Computed values

We ran PBEsol on monoclinic AgCu₂Ni (P2/m, #10) and found that its E_form is 0.14 eV per atom.

We ran PBEsol on AgTeS2 (Pmn21) (+1% biaxial strain in the (010) plane) (remark: doubtful: the average over energy may be far from the value at the Fermi level itself, and can even change the other way) and found that its electronic density of states near the Fermi level (within about 0.2 eV) is 0.241 states/eV per atom.

We ran r2SCAN on orthorhombic ordered Mg₀.₅Hg₀.₅SnSe₂ (Imma, #74) (Imma-type order, 62% pairs of dissimilar atoms) and found that its electronic density of states near the Fermi level (within about 0.4 eV) is 0.231 states/eV per atom and its total energy with respect to the P2/m-ordered phase is 12.91 meV per atom.

When monoclinic HfNb₂O₆ (C2/c, #15) is calculated with r2SCAN, the E_form is -3.07 eV per atom.

We ran PET-OMat-S (machine-learned potential) on tetragonal O₅Pt₂Y₂ (P4₂/m, #84) and found that its elastic stiffness constant C44 is 28.45 GPa, its ν_VRH is 0.361, its speed of sound (longitudinal, polycrystalline) is 4.644 km s⁻¹, its isotropic aggregate VS is 2.168 km s⁻¹ and its Debye characteristic temperature from elastic data is 310.0 K.

We ran rev-vdW-DF2 on rhombohedral HfS₃Se₃TiZr (R3, #146) and found that its atomic volume is 22.5 Å3/atom.

We ran PBEsol+D3(BJ) on monoclinic CdHgPbS₄Zn (Cm, #8) (remark: doubtful: it includes the strain energy of another functional's geometry) and found that its E_form is -0.52 eV per atom.

When orthorhombic Mo₃Te₈V (Pmm2, #25) is calculated with r2SCAN, the electronic density of states near the Fermi level (within about 0.4 eV) is 0.348 states/eV per atom, the electron spin polarization in an energy window around EF is -11.32 % and the largest local magnetic moment (spin contribution) is 1.255 μB.

When tetragonal ordered Cd₀.₆Zn₀.₄S (I4̄m2, #119) is calculated with PET-OMAD-S (machine-learned potential), the incompressibility is 66 GPa.

When Cu3TaS3Te (R3m) (+2% uniaxial strain along [1-100]) is calculated with HSE06 (remark: doubtful: two programs disagree under PBEsol), the longest Te–X distance (X = first-shell neighbor) is 2.668 Å.

When tetragonal AgBr₅ClCs₂Si (I4mm, #107) is calculated with HSE03 (remark: doubtful: this method may have relaxed the cell to another structure than the given one), the atomic volume is 32.3 Å3/atom.

We ran PET-MAD-S 1.6 (machine-learned potential) on monoclinic As₃NRu₂ (Pm, #6) and found that its VRH shear modulus G is 113.2 GPa, its Hill-averaged Young's modulus is 278.8 GPa, its ν_VRH is 0.232, its speed of sound (longitudinal, polycrystalline) is 6.264 km s⁻¹, its isotropic aggregate VS is 3.700 km s⁻¹ and its Debye characteristic temperature from elastic data is 497.5 K.

When Sc3TiPd4 (I4/mmm) (-2% biaxial strain in the (001) plane) is calculated with r2SCAN, the calculated band gap is 0.00 eV.

When rhombohedral HgSTeY (R3̄m, #166) is calculated with r2SCAN+rVV10, the electronic density of states near the Fermi level (within about 0.2 eV) is 0.632 states/eV per atom.

When RbAg2TlSe2 (Pmma) is calculated with B3PW91 (remark: doubtful: it includes the strain energy of another functional's geometry), the energy relative to the P3̄m1 ordering with 25% unlike pairs is 17.24 meV per atom.

When tetragonal CuO₆Ta₂ (P4̄2₁m, #113) is calculated with SevenNet-l3i5 (machine-learned potential), the E_form is -2.28 eV per atom.